compound & symmetry & case & functional & remark & result \\
\hline
the reaction Al(CH3)3I* + ZrI3* → Al(CH3)2I* + Zr(CH3)I3* on Al-terminated D023-ZrAl3(110) & - & - & harmonic transition-state theory on r²SCAN+rVV10//rev-vdW-DF2 & the same calculation in rev-vdW-DF2 missed its lab check on barriers; an adsorbate has partly split; the saddle is only one stage's, and another may be higher; the barrier may be too low, as DFT didn't follow the whole path; DFT didn't follow the whole path & log10 of the forward rate constant in site⁻¹ s⁻¹ at 200 °C and unit coverages 7.5; log10 of the forward rate constant in site⁻¹ s⁻¹ at 300 °C and unit coverages 8.1; log10 of the forward rate constant in site⁻¹ s⁻¹ at 400 °C and unit coverages 8.6 \\
α-cristobalite SiO2(101) with 4.9 single silanols per nm² & - & band of the C-H stretch of CH bonded to two C and Mg (5 modes per cell) at the reacting site after the step O-SiMe3* + MgCp2 → O-Mg(C5H5)* + Si(C5H5)Me3 (earlier: SiMe3(NMe2) binds at O-H and loses NMe2 as HNMe2), 1.6 nm² cell & r²SCAN+rVV10 & such values missed their lab check in r2SCAN+rVV10; the product may have lower forms & min. harmonic freq. in the band 3180 cm^-1; harmonic vibrational frequency of the band's highest mode 3223 cm^-1 \\
Ru₂Al₃ & I4/mmm & Br hopping between interstitial positions, Br surrounded by 4 Al and 2 Ru at the rate-determining saddle point for three-dimensional diffusion & DFT (r2SCAN) & rough, from a coarse k-mesh & Ω_rel 32.2 Å3 \\
TaF₃I₂ + HI → TaF₂I₃ + HF (gas-phase protonolysis) & - & - & PBE0-D3(BJ)//ωB97X-D3(BJ) & the same calculation in ωB97M-V missed its lab check on activation energies; the saddle lies below the separated products & enthalpy of the singlet transition state relative to the separated reactants at 298 K 29.4 kJ/mol \\
reaction Rh(MeCp)(chd)* → Rh(cyclo[C(CH2)CHCHCHCH])(chd)* + H* on Rh(111) precovered with 5.7 NH per nm² & - & 1.57 nm² cell, chd: 1,3-cyclohexadiene & harmonic transition-state theory on rev-vdW-DF2 & this method missed its lab check on clean surfaces' barriers; the barrier may be far too high, as the path may not begin at the reactant's lowest pose; may be too fast, as any rise to the separated fragments isn't counted & decadic logarithm of the forward rate coefficient in s⁻¹ at 200 °C 2.9; decadic logarithm of the forward rate coefficient in s⁻¹ at 300 °C 4.6; decadic logarithm of the forward rate coefficient in s⁻¹ at 400 °C 5.8 \\
m-zirconium(IV) oxide & - & Ag replacing Zr, charge -2, spin 1/2, about C1 symmetry, nucleus: O with 3 Zr at 2.15 to 2.23 Å and 1 Ag at 2.21 Å, 2.21 Å from the atom with the most spin & DD-PBE0 on HSE06 geometries & - & ¹⁷O hyperfine coupling (A_xx + A_yy + A_zz)/3 -49.5 MHz; A_dip(¹⁷O) (A∥ = A_iso + 2A_dip) -20.7 MHz; ¹⁷O quadrupolar coupling constant C_Q -2.01 MHz; N↑ − N↓ in the atom's Voronoi cell 0.122 electrons \\
4H-carborundum & - & native C interstitial adjacent to vanadium replacing Si, 4H polytype, charge 0, spin 1/2, on the quasi-cubic site of Si, about Cs symmetry, nucleus: Si with 4 C at 1.85 to 1.89 Å, 3.33 Å from the atom with the most spin, mean of 2 alike & PBEsol on HSE06 geometries & - & N↑ − N↓ in the atom's Voronoi cell 0.039 electrons \\
antipolar Pbca-Hf₀.₅Zr₀.₅O₂ with 12.5% of the host cations replaced by gadolinium and 3.12% of the oxygen sites left vacant to compensate & - & film constrained in plane to the (111) net of the polar phase, biaxially strained by 0%, own lowest-energy orientation, alloy modeled by one Hf₁₄Zr₁₄Gd₄O₆₂ SQS & r²SCAN+rVV10 & not checked against measurements & energy above the polar Pca2_1 film -2.6 meV per formula unit \\
ordered Hf₀.₅Zr₀.₅O₂ & Pc & vacant Hf site adjacent to Ta replacing Hf, -3 charge state, polar o-phase, Hf and Zr ordered on alternate (001) planes & DFT (r2SCAN) & - & q_Bader(O) for one atom 3.0 Å from the defect center -1.28 e; q_Bader(O) for one atom 3.1 Å from the defect center -1.25 e; q_Bader(O) for one atom 3.2 Å from the defect center -1.24 e; q_Bader(Zr) for one atom 3.2 Å from the defect center 2.65 e; q_Bader(O) for one atom 3.3 Å from the defect center -1.26 e; q_Bader(O) for one atom 3.4 Å from the defect center -1.30 e \\
single F-for-O substitution in an amorphous oxide with cation composition In:Ga:Zn = 1:1:4 & - & O site originally coordinated by Ga (1.84 Å), two Zn (1.99 and 2.25 Å) and In (2.18 Å) & HSE06 (relaxed in HSE06) & a learned potential made the glass; not checked against measurements; one site in one model & Fermi level, counted upwards from the conduction band minimum, at which the ion takes two electrons and parts into a neutral O vacancy and a distant ion (charge +1) 0.45 eV \\
interstitial H in amorphous In2O3 (in cells of 150 atoms) & - & - & DD-PBE0 & a learned potential made the glass; not checked against measurements; leaves out levels buried in the valence band; some of its traps are shallow in r2SCAN, and may ionise in a larger cell & σ over sites of the occupied KS defect-level energy (q = -1, OH beside two trapped electrons) 0.28 eV \\
Al₇BN₈ & Cm & Pd replacing B, ordered phase of the alloy & DFT (r2SCAN) & the spin is unsure & number of singly occupied orbitals in the +2 charge state 1; number of singly occupied orbitals in the +1 charge state 2; number of singly occupied orbitals in the -2 charge state 1; number of singly occupied orbitals in the -3 charge state 0.0; on-site magnetic moment of Pd in the +2 charge state, integrated over the PAW sphere 0.38 Bohr magnetons; on-site magnetic moment of Pd in the +1 charge state, integrated over the PAW sphere 0.79 Bohr magnetons \\
atomic I adsorbed on Ni/Si-terminated NiSi(111) precovered with 1.9 (EtCp) per nm² & - & 1.54 nm² cell & RPBE//rev-vdW-DF2 & the same calculation in rev-vdW-DF2 missed its lab check on clean surfaces; the clean surface's cell may differ in width & coverage-induced change in adsorption energy from the clean surface (positive if weaker) -0.09 eV \\
Ruddlesden-Popper Sr₅Ti₄O₁₃ supercell (2 f.u.) in which Sn replaces 2 of the Ti atoms & - & lowest arrangement found, stress-free, space group Cc, the ideal Ruddlesden-Popper cell's axes a ≤ b & DFT (PBEsol) & the same calculation in r2SCAN+rVV10 missed its lab check; functionals disagree on whether it's polar; the cell is polar, so this may be a frozen ferroelectric's response & soft TO mode frequency for E ∥ a 88 cm^-1; ω_soft (E ∥ b) 88 cm^-1; soft-mode frequency (E ∥ c) 174 cm^-1; soft-mode fraction of the ionic dielectric tensor component ε_ion,aa 0.11; soft-mode fraction of the ionic dielectric constant along b 0.11; soft-mode dielectric strength normalised to the sum over all polar phonons (E ∥ c) 0.10 \\
diamond-cubic Ge & Fd-3m & S on Ge's site next to a vacancy of Ge, at the measured lattice, charge -1, spin 1/2, about Cs symmetry, nucleus: S with 3 Ge at 2.41 Å, part of the defect, 3.84 Å from the atom with the most spin & PBEsol on HSE06 geometries & probably depends on the cell's size; sensitive to the k-mesh; the isotropic part lacks core polarization & ³³S Fermi contact hyperfine coupling -0.12 MHz; ³³S anisotropic hf interaction constant b (A_parallel = a_iso + 2b) 0.55 MHz \\
amorphous Si2N2O & - & reaction Si-N + H2S → Si-SH + H-N of one molecule with one Si-N bond, at one 1.69 Å bond picked as typical, with the attacked Si bonded to 3 N and 1 O, and the leaving N to 3 Si at angles of 121° and 139° to the bond, with the molecule beside it, before it reacts & r²SCAN+rVV10 & a learned potential made the glass; other bonds change too & distance of the departing nitrogen atom from the attacked silicon atom 1.73 angstrom; distance of the molecule's sulfur atom from the attacked silicon atom 2.40 angstrom; d(S_molecule–H_transferred) 1.34 angstrom; d(N_leaving–H_transferred) 2.52 angstrom \\
monoclinic hafnium(IV) oxide & - & H interstitial adjacent to La replacing Hf, charge 0, atom: Hf with 7 O at 2.05 to 2.18 Å, 2.7 Å from the defect & r²SCAN ΔSCF & such values missed their lab check, which had only other elements; the frozen core may make Hf's shifts 10 to 20% too large & Hf 4f XPS chemical shift relative to the defect-free host 0.19 eV; initial-state contribution to the Hf 4f core-level shift relative to the perfect crystal 0.20 eV; core-hole screening component of the hafnium 4f XPS chemical shift vs. the defect-free crystal -0.01 eV \\
gallium mononitride & - & Zn replacing Ga adjacent to Fe replacing Ga, ground-state structure at each charge state q & DFT (r2SCAN) & not checked against measurements & relaxation volume of the defect with charge -1, electron chemical potential at the VBM 2.4 Å3; relaxation volume ΔV_rel of the -1 charge state, Fermi energy at the conduction band edge -3.3 Å3; change in formation energy per unit tensile biaxial strain in the (001) plane for charge state -1 with the Fermi level at the valence band maximum -23 meV/%; strain derivative of the defect formation energy under uniaxial tension along [100], charge state -1, Fermi level at the VBM -8 meV/% \\
gallium monoarsenide & F4̄3m & Bi_As at the As core of the perfect 60° dislocation, Burgers vector 1/2⟨110⟩, line along ⟨110⟩, glide plane (111), core structure: glide set, with a 5/7 ring and a single period, one defect per 16.0 Å of line & DFT (r2SCAN) & - & nearest-neighbor distance of Bi in bulk, q = 0 2.64 angstrom; Löwdin partial charge of Bi in the bulk for the 0 charge state 0.20 e; ΔV_rel (bulk, q = 0) 15.7 Å3 \\
oxidative addition reaction CoH(PF₃)₃ + CH₃CH₂I → CoH(C₂H₅)I(PF₃)₃ in the gas phase & - & - & PW6B95-D3(BJ)//ωB97X-D3(BJ) & the same calculation in ωB97M-V missed its lab check on activation energies; backside and radical paths weren't searched & enthalpy of the singlet transition state relative to the separated reactants at 298 K 33.3 kJ/mol \\
SrO-terminated SrVO₃(001) top electrode / P4mm PbTiO₃(001) / SrO-terminated SrRuO₃(001) bottom electrode stack in short circuit & - & 17 cation planes thick, ending in TiO2, cubic perovskite SrRuO3 and cubic perovskite SrVO3 strained to fit the film, abrupt single-domain model, polarized away from the top interface, reached by spontaneous reversal from the opposite polarity, at the interface that the polarization points away from & r²SCAN+rVV10 & not checked against measurements & distance along the interface normal from the film's last cations to the 1st electrode layer 2.09 angstrom; buckling of the interfacial electrode plane 0.23 angstrom; areal Bader charge density of the nearer half of the electrode 2.72 e/nm²; mean O Bader charge (outermost O sites of the film) -1.29 e; Δz_max of the film's O beyond its outermost cations 0.26 angstrom \\
molybdenite (moly disulfide) & P6₃/mmc & Sr replacing Mo & hybrid DFT (HSE06) & a lower state may be missing; the carriers may be the host's own & (−/2−) defect level below the bottom of the conduction band 0.45 eV \\
Cu₃Al & Pmmn & unsupported (010) film with a thickness of 0.39 nm, made, 3 atomic planes, both surfaces terminated by mixed Al-Cu layers, b longer than a, at 300 K, conduction along [001] & DFT (r2SCAN) & not checked against measurements & ballistic electrical conductance per unit transverse length 4.12 G₀/nm; conductance per unit cross-section in the ballistic limit 0.828 ×10¹⁵ S/m²; ballistic conductance per unit area relative to bulk 0.878; σ/σ_bulk (same constant τ) 0.717 \\
InGaZnO4 (R3m) with Tl on 11.1% of the Zn sites (1.4×10²¹ cm⁻³) & - & crystal with Ga and Zn in separate layers, periodic array of neutral dopants, at the undoped r2SCAN lattice, no spin-orbit coupling & LAK on r²SCAN geometries & not checked against measurements & VBM shift upon doping, with host-core alignment -0.097 eV; Bloch spectral weight of the VB edge 92 %; projection of the VBM state onto Tl 0.7 %; conduction-band shift ΔE_c relative to the undoped crystal, aligned at the host cores -0.310 eV; spectral weight retained by the conduction band edge 89 %; fraction of the conduction band edge state on thallium 12 % \\
AlN(0001), with OH on three in four of the top Al atoms and H2O on the rest & - & surface O atom (bonded to Al, and to Si of the adsorbate; level with the adsorbate-free surface's top heavy atom) beside reacted SiH2Cl2 (split into ClH2Si (on O) and Cl (with no bond to the surface)), coverage 1.00 per nm² & PBEsol ΔSCF on r²SCAN+rVV10 geometries & its lab check passed, but had no case like this; the slab has an unscreened polarization field; the surface is metastable, as it has a lower form; the slab's own field lowers the top's lines by roughly 0.55 eV against the substrate's; other products may be lower & O 1s BE (vs. E_vac of the adsorbate-free surface, one-point calibration to experiment) 535.69 eV \\
zinc atom replacing aluminum at the Σ3 [11̄0](111) symmetric tilt grain boundary in IrAl of CsCl type & - & Γ = 1/0.62 atoms/nm² & DFT (r2SCAN) & not checked against measurements & solute segregation energy to the energetically preferred site from a substitutional site in bulk IrAl (negative if bound) 0.25 eV \\
amorphous In-Ga-Zn oxide (In:Ga:Zn = 4:2:3) & - & O atom (bonded to 2 In and 2 Zn; 2.75 Å from the defect) at an O vacancy (charge +2; the missing O was bonded to 1 In, 1 Ga and 1 Zn; nearest metals In at 2.3 Å, Zn at 2.7 Å, Zn at 2.7 Å, Ga at 3.2 Å and Ga at 3.4 Å) & DFT (r2SCAN) & not checked against measurements; a learned potential made the glass; includes a lasting rearrangement of the glass; without the cell's charged background, about 0.2 eV higher per unit of positive charge; with the core hole its sign may differ & ΔE_B(O 1s, initial state) with respect to the pristine-film O average 0.35 eV; defect-induced initial-state shift in the O 1s binding energy of the same atom 0.20 eV \\
the reaction chd* → cyclo[CH2CHCHCHCHCH]* + H* on Ru(0001) precovered with 2.0 CH2CHCHCH2 per nm² & - & 1.02 nm² cell, chd: 1,3-cyclohexadiene & harmonic transition-state theory on RPBE//rev-vdW-DF2 & the barrier may be too high, as the path starts above the reactants' lowest state; any barrier to entering the layer is left out; may be too fast, as any rise to the separated fragments isn't counted & log10 of the reactive sticking coefficient at 300 °C, neglecting site blocking by the layer -7.8 \\
yttrium adatom on tungsten (110) & - & - & DFT (PBEsol) & the same calculation in r2SCAN+rVV10 missed its lab check on metal adatoms & E_ads (vs. isolated atom, negative = bound) -5.682 eV \\
hafnium diboride & P6/mmm & bound Cl–vacancy pair, with the vacancy on the B site,, Cl at a site neighboring 1 B & DFT (r2SCAN) & - & QTAIM atomic charge q(Cl) -1.15 e; volume of the Cl atom's Bader basin 13.6 Å3 \\
beta-Si₃N₄ (0001) (clean surface) & - & C atom (in C8H12Pt; bonded to H and 2 C, and to N of the surface) of reacted Pt(MeCp)Me3 (split into C9H15Pt (on N and Si) and H (on N)), θ = 0.67 nm⁻² & HSE06 ΔSCF on r²SCAN+rVV10 geometries & its lab check passed, but had no case like this; the surface is metastable, as it has a lower form; other products may be lower & C 1s BE (vs. E_vac of the adsorbate-free surface, one-point calibration to experiment) 291.65 eV \\
single Hf adatom on monolayer MoTe₂ & - & - & rev-vdW-DF2 & the same calculation in r2SCAN+rVV10 missed its lab check on metal adatoms; the adatom is metastable, as it's lower once it enters or rearranges the surface & E_ads (vs. isolated atom, negative = bound) -1.985 eV \\